First-principles data

Within r²SCAN, Ca2Pd3Si5 (Ibam) is found to have a N_3d(EF) of Ca in states/(eV·Ca atom) of 0.26, a N_4d(EF) of Pd in states/(eV·Pd atom) of 0.16 and a N_3p(EF) of Si in states/(eV·Si atom) of 0.31.
Within r²SCAN+rVV10, Cl4InKPb (I4mm) is found to have a Bader volume averaged over K sites of 23.3 Å^3, a Bader volume averaged over Pb sites of 23.1 Å^3, a Bader volume averaged over In sites of 39.5 Å^3 and a Bader volume averaged over Cl sites of 36.6 Å^3.
Within r²SCAN, Mg8YZn4 (I4/mmm) is found to have a volume-specific absorption cross-section σ_abs/V of a small sphere in H₂O (400–700 nm) of 9.2 μm²/μm³ and a volume-specific absorption cross-section σ_abs/V of a small sphere in H₂O (700–1350 nm) of 2.8 μm²/μm³.
Within r²SCAN+rVV10, AlBa2Bi2 (Ibam) is found to have an interband ε2 at 3 eV of 13 and an interband ε2 at 5 eV of 6.6.
Within r²SCAN, Al16Ir3Sc4 (P4/mmm) is found to have a bulk elastic modulus of 110 GPa.
LaPtSr (Pmmn) was studied in r²SCAN+rVV10, where its single-crystal elastic constant C44 equals 10.6 GPa, its single-crystal elastic constant C55 equals 13.8 GPa and its single-crystal elastic constant C66 equals 17.9 GPa.
Within r²SCAN shifted to the HSE06 gap, Mn2Na3S6U (C2/m) is found to have a refractive index extrapolated to infinite wavelength of 2.43, an ion-clamped dielectric constant of 5.93, an index of refraction at 589 nm of 2.81, a birefringence Δn at long wavelengths of 0.273, a birefringence at 589 nm of 0.561 and an absorption threshold for vertical transitions at α = 1 μm⁻¹ of 2.28 eV.
Ce2(C3H2O6)3·6H2O (R32) was studied in r²SCAN+rVV10, where its net magnetization equals 0.0 μ_B/atom.
Within r²SCAN, Au5BiCu (P4/mmm) is found to have a copper electric field gradient (Vzz) of -0.37 ×10²¹ V/m², a copper electric field gradient (EFG) asymmetry parameter of 0.00, a Cu quadrupolar coupling magnitude of 1.98 MHz, a highest pure quadrupole resonance frequency of copper of 0.990 MHz, a bismuth electric field gradient (Vzz) of 9.21 ×10²¹ V/m² and a bismuth electric field gradient (EFG) asymmetry parameter of 0.00.
Within r²SCAN+U shifted to the HSE06 gap, Cs2SrU2O7 (I4/mmm) is found to have a refractive index for 589 nm light polarised normal to the c axis of 1.94 and a real part of the refractive index for E ∥ c at 589 nm of 2.01.
Within r²SCAN, Au7Ba2Bi (P-4m2) is found to have a nearest-neighbour spacing d(Au–Au) of 2.66 angstrom, a nearest-neighbour Au–Bi distance of 2.92 angstrom and a nearest-neighbour Ba–Au distance of 3.43 angstrom.
Within HSE, La2O5Sr2 (Cmce) is found to have a computed bandgap of 5.0 eV.
Within r²SCAN+U+rVV10, Cl4CoNi (P2/m) is found to have a formation energy per atom of -1.0 eV per atom.
Within r²SCAN+rVV10, Br5N2Tl4 (C2/m) is found to have a (ρλ)_max (worst transport axis) of 471 ×10⁻¹⁶ Ω m².
Within r²SCAN, Am2O5S2Ti2 (I4/mmm) is found to have a single-crystal elastic constant C11 of 252 GPa, a single-crystal elastic constant C12 of 86.5 GPa, a single-crystal elastic constant C13 of 94.0 GPa, a single-crystal elastic constant C33 of 172 GPa, a single-crystal elastic constant C44 of 47.2 GPa and a single-crystal elastic constant C66 of 109 GPa.
Within r²SCAN+rVV10, C15H13ClNO2PSe (P-1) is found to have a ΔE_hull of 228 meV/atom, a crystal binding energy relative to isolated atoms of 4.99 eV per atom and a crystal density of 1.71 g cm⁻³.
Within r²SCAN, GaIn2Y (P4/mmm) is found to have a width of the photon-energy range with hyperbolic dispersion of 0.00 eV and an average interband dielectric loss factor ε″ over the 800–2500 nm band of 33.
PtZn2Ga (C2/m) was studied in r²SCAN, where its Drude plasma energy ħΩ_p equals 5.71 eV, its root-mean-square Fermi velocity equals 9.26 ×10⁵ m/s, its bulk resistivity × electron mean free path equals 14.8 ×10⁻¹⁶ Ω m², its ħω_p,min equals 4.48 eV, its maximum plasma energy ħω_p equals 6.61 eV and its product of bulk resistivity and mean free path (ρ0λ) along the optimal axis equals 11.5 ×10⁻¹⁶ Ω m².
Ba6Mo3O14 (P3) was studied in r²SCAN+U shifted to the HSE06 gap, where its refractive index for 589 nm light polarised normal to the c axis equals 2.07 and its real part of the refractive index for E ∥ c at 589 nm equals 2.04.
CaGe2P2 (P4_2mc) was studied in r²SCAN, where its Bader volume averaged over Ca sites equals 15.5 Å^3, its Bader volume averaged over Ge sites equals 18.9 Å^3 and its Bader volume averaged over P sites equals 29.2 Å^3.
In6Ni4Sr (I-42m) was studied in r²SCAN, where its volume-specific absorption cross-section σ_abs/V of a small sphere in H₂O (400–700 nm) equals 11 μm²/μm³ and its volume-specific absorption cross-section σ_abs/V of a small sphere in H₂O (700–1350 nm) equals 3.5 μm²/μm³.
Within r²SCAN shifted to the HSE06 gap, At2FrO6Rb (Pm) is found to have an absorption threshold for vertical transitions at α = 1 μm⁻¹ of 3.07 eV, a computed energy difference ΔE (absorption onset minus band gap) of 0.07 eV, an absorption threshold for vertical transitions at α = 10 μm⁻¹ of 3.69 eV, a direct-transition absorption coefficient α(589 nm) of 0.00 per μm and a η_max of an ideal 0.5 μm thick solar cell (direct transitions only) of 3.9 %.
Within r²SCAN, LaScSe4Y2 (P2/m) is found to have a Drude plasma energy ħΩ_p of 5.24 eV, a root-mean-square Fermi velocity of 6.57 ×10⁵ m/s, a bulk resistivity × electron mean free path of 12.6 ×10⁻¹⁶ Ω m², a ħω_p,min of 5.17 eV, a maximum plasma energy ħω_p of 5.37 eV and a product of bulk resistivity and mean free path (ρ0λ) along the optimal axis of 12.0 ×10⁻¹⁶ Ω m².
Within r²SCAN+U, CuMgO2 (Cmmm) is found to have a largest sphere-integrated spin magnetic moment of 0.29 μB.
Within r²SCAN+U, CrO6SbSn (P-31c) is found to have a single-crystal elastic constant C11 of 377 GPa, a single-crystal elastic constant C12 of 147 GPa, a single-crystal elastic constant C13 of 149 GPa, a single-crystal elastic constant C33 of 269 GPa, a single-crystal elastic constant C44 of 135 GPa and a single-crystal elastic constant C15 of -3.2 GPa.
CoScTi (P-62m) was studied in r²SCAN, where its scandium electric field gradient (Vzz) equals 1.75 ×10²¹ V/m², its scandium electric field gradient (EFG) asymmetry parameter equals 0.55, its Sc quadrupolar coupling magnitude equals 9.31 MHz, its highest pure quadrupole resonance frequency of scandium equals 1.93 MHz, its titanium electric field gradient (Vzz) equals 1.23 ×10²¹ V/m² and its titanium electric field gradient (EFG) asymmetry parameter equals 0.61.
La6NP2S3 (C2/m) was studied in r²SCAN+rVV10, where its Drude plasma energy ħΩ_p equals 3.08 eV, its root-mean-square Fermi velocity equals 4.90 ×10⁵ m/s, its bulk resistivity × electron mean free path equals 27.1 ×10⁻¹⁶ Ω m², its ħω_p,min equals 2.95 eV, its maximum plasma energy ħω_p equals 3.16 eV and its product of bulk resistivity and mean free path (ρ0λ) along the optimal axis equals 25.8 ×10⁻¹⁶ Ω m².
C2ClCoNa3O6 (Fd-3) was studied in HSE, where its max. abs. magnetic moment per Co atom (within atomic spheres) equals 2.66 μB.
Ca2GaNi4Sn3 (P-4m2) was studied in r²SCAN, where its width of the photon-energy range with hyperbolic dispersion equals 0.00 eV and its average interband dielectric loss factor ε″ over the 800–2500 nm band equals 30.
C15H16ClCuN3O2 (P-1) was studied in r²SCAN+rVV10, where its nearest-neighbour Cu–Cl distance equals 2.23 angstrom.
Within r²SCAN, Co2Ni2Ir (C2/m) is found to have a single-crystal elastic constant C46 of -8.6 GPa.
Within r²SCAN, Ca4In3 (R-3) is found to have a volume-specific absorption cross-section σ_abs/V of a small sphere in H₂O (400–700 nm) of 27 μm²/μm³ and a volume-specific absorption cross-section σ_abs/V of a small sphere in H₂O (700–1350 nm) of 5.6 μm²/μm³.